Within r2SCAN meta-GGA, ScV2N [P4/nmm] is found to have a ρ_calc of 5.27 g/cm³, an energy relative to the most stable decomposition products of 28 meV atom⁻¹, a cohesive energy of 5.60 eV atom⁻¹ and an electronic DOS g(EF) of 0.68 per eV per atom.
Within r2SCAN+rVV10, SrCO3·H2O [Cmcm] is found to have a net spin moment of 0.0 μB per atom.
A (221) slab of Al2LiPt [No. 225] was studied in r2SCAN meta-GGA, where its work function φ equals 3.8 eV.
AuC18Si17Ta36 [No. 160] was studied in r2SCAN meta-GGA, where its ΔEf equals -0.6 eV atom⁻¹.
GaGeNb [No. 153] was studied in r2SCAN+rVV10, where its ΔEf equals -0.3 eV atom⁻¹.
A (0001) slab of Be2ClZr2 [No. 194] (another cut) was studied in r2SCAN meta-GGA, where its surface energy σ equals 0.7 J/m2.
Within r2SCAN meta-GGA, hexagonal Mn3Ge [P63/mmc] is found to have a net spin moment of 0.7 μB per atom. In the lab, Mn3Ge (D0_22, I4/mmm) shows a saturation moment per atom of 0.23 μB (298 K, composition Mn3.4Ge).
Within r2SCAN+rVV10, In2Si3TeZr2 [No. 59] is found to have a net spin moment of 0.0 μB per atom.
ErAs [Fm-3m] was studied in r2SCAN meta-GGA, where its ΔEf equals -1.8 eV atom⁻¹. As measured, ErAs (Fm-3m) has a formation enthalpy of -75.6 kcal/mol (NaCl structure).
Within r2SCAN meta-GGA, GePt7 [No. 121] is found to have a cell volume per atom of 15 Å³/atom.
Within r2SCAN+rVV10, GeIn2Te6 [No. 15] is found to have a cell volume per atom of 38 Å³/atom.
Within r2SCAN meta-GGA, NiPtSi2 [No. 11] is found to have a net spin moment of 0.0 μB per atom.
Within r2SCAN+rVV10, F5KSi [No. 8] is found to have a ΔEf of -3.4 eV atom⁻¹.
The (110) surface of CuMn2O4 [I41/amd] was studied in r2SCAN meta-GGA (remark: on (110), next to Mn and O), where its H2 dissociation barrier starting from the gas-phase molecule at the r2SCAN level equals 0.8 eV and its r2SCAN transition-state energy for H2 dissociation equals 0.80 eV.
Within r2SCAN+rVV10, Bi23MoSbAs7Se24 [Cm] is found to have a cell volume per atom of 30 Å³/atom.
Within r2SCAN meta-GGA, CsTiS2 [Immm] (no spin) is found to have a ρ_calc of 3.15 g/cm³, a cohesive energy of 4.37 eV atom⁻¹ and an electronic DOS g(EF) of 0.798 per eV per atom.